Simulation summary

r²SCAN run on Na3POS3 (Cmc21), (110) surface, ending in NaS over NaS and PO finished: vertical relaxation of surface sodium (negative towards the centre of the slab) = -0.13 Å, vertical relaxation of surface sulfur (negative towards the centre of the slab) = 0.05 Å
r2SCAN+rVV10 run on Cu2HgGeTe2Se2(001) surface (#5), terminated by a half-occupied layer of Hg, with Te beneath finished: vertical relaxation of surface mercury (negative towards the centre of the slab) = -1.19 Å